Within hybrid DFT (HSE06), Cu2BeSiSe4 (I-4, #82) is found to have a calculated energy gap of 2.4 eV.
KSnBr3 (potassium tin bromide) (Cmcm, #63) was studied in r²SCAN+rVV10, where its calculated Kane energy E_P of the lowest direct interband transition equals 2.01 eV.
SrPtSn (Pnma) was studied in r²SCAN+rVV10, where its largest intraband plasma frequency equals 3.90 eV and its ratio of the highest to the intermediate plasma energy ħω_p equals 1.1.
LiReO4 (lithium rhenium oxide) (I41/a, #88) was studied in DFT (r2SCAN), where its density equals 5.64 g cm⁻³ and its energy of cohesion equals 5.34 eV per atom. When LiReO4 (phase not stated) is measured, the density is 4.61 g/cm³.
Within DFT (r2SCAN), Li5BCH2 (P-6m2, #187) is found to have a bulk resistivity at room temperature of 19 micro-ohm cm.
M'-LuTaO4 (P2/c) was studied in DFT (r2SCAN), where its maximum phonon frequency ω_max at the Gamma point (no NAC) equals 821 cm^-1, its wavenumber of the most intense Raman band in the 120–400 cm⁻¹ region equals 284 cm^-1, its Raman efficiency of the most intense line between 120 and 400 cm⁻¹ equals 98.7 10⁻⁹ per cm and steradian, its differential Raman cross-section per unit volume summed over all non-LO lines between 120 and 400 cm⁻¹ equals 280.2 10⁻⁹ per cm and steradian and its contribution of the strongest Raman mode between 120 and 400 cm⁻¹ to the total peak area above 50 cm⁻¹ (without longitudinal optical modes) equals 13 %.
Within r²SCAN+rVV10, KPdIO6 (P312, #149) is found to have a calculated smallest direct gap of 2.11 eV.
Within r²SCAN+rVV10, β-CuI (P-3m1, #164) is found to have a formation energy of -0.2 eV per atom. When CuI (marshite, F-43m) is measured, the formation enthalpy is -67.8 kJ/mol, or -0.351 eV/atom (298 K).
the La-Sn compound LaSn (Cmcm, #63) was studied in r²SCAN+rVV10, where its V_zz(La) equals -3.09 10²¹ V/m², its lanthanum quadrupole asymmetry parameter equals 0.99 and its position of the highest-frequency ¹³⁹La NQR line equals 2.94 MHz.
the Pt-Cu-Be compound PtCuBe2 (P4/mmm, #123) was studied in r²SCAN with the coupling to phonons, where its r2SCAN Sommerfeld coefficient equals 4.41 mJ/(mol K²).
Within DFT (r2SCAN), rutile-type ZrO2 (temperature: 600) is found to have a r2SCAN Boltzmann-transport lattice thermal conductivity κ_l along the best-conducting direction at 600 K of 10.84 W m⁻¹ K⁻¹, an isotopically pure average lattice thermal conductivity at 600 K (r2SCAN, BTE) of 8.60 W m⁻¹ K⁻¹, a r2SCAN BTE 4ph share of heat-carrying phonon scattering at T = 600 K of 12 % and a phonon MFP at 50% of cumulative κ_L at 600 K from the Boltzmann transport equation with r2SCAN of 12.7 nm.
Th2Sb2AsS (P4mm) was studied in DFT (r2SCAN), where its bulk resistivity at room temperature equals 16 micro-ohm cm.
Within DFT (r2SCAN), Sr2Mg7As6 (strontium magnesium arsenide) (R-3, #148) is found to have a formation energy of -1.0 eV per atom.
U2ScB6C3 (P6/mmm, #191) was studied in DFT (r2SCAN), where its maximum local magnetic moment equals 1.56 μB, its μ_0M equals 0.00 T, its absolute DOS spin polarization at E_F equals 0.0 % and its energy of the lowest non-ferromagnetic order relative to the ferromagnetic state equals -33 meV per magnetic atom.
AgBiF4 (silver bismuth fluoride) (I41/amd, #141) was studied in r²SCAN+rVV10, where its magnetic moment equals 0.0 μ_B/atom.
LiPdPtAl (F-43m) was studied in DFT (PBEsol), where its formation energy equals -0.9 eV per atom.
LuBr2 (lutetium bromide) (P63/mmc, #194) was studied in DFT (PBE), where its magnetic moment equals 0.0 μ_B/atom.
Ba4SbTe2F7 (R3m, #160) was studied in HSE06+D3, where its V/N equals 23 Å3/atom.
Within DFT (r2SCAN), the Na-Pd compound NaPd2 (Fd-3m, #227) is found to have a formation energy of -0.2 eV per atom.
Cu4Mg3Ta2O10 (copper magnesium tantalum oxide) (C2/m, #12) (element: O) was studied in DFT (r2SCAN), where its average screening-induced shift of the oxygen 1s level equals 1.57 eV.
the Ca-Sn compound CaSn3 (Pm-3m, #221) was studied in DFT (PBEsol), where its bulk resistivity at room temperature equals 17 micro-ohm cm.
K2Th2P3F (R-3m, #166) was studied in G0W0@r²SCAN, where its minimum direct G0W0 band gap (r2SCAN starting point) equals 1.79 eV and its lowest direct bandgap relative to the fundamental bandgap (one-shot GW from r2SCAN) equals 0.11 eV.
Within DFT (PBEsol), CsNb9S18 (cesium niobium sulfide) (P-6m2, #187) is found to have a magnetic moment of 0.0 μ_B/atom.
CuZr2Se4 (Fd-3m) was studied in DFT (r2SCAN), where its magnetic moment equals 0.0 μ_B/atom.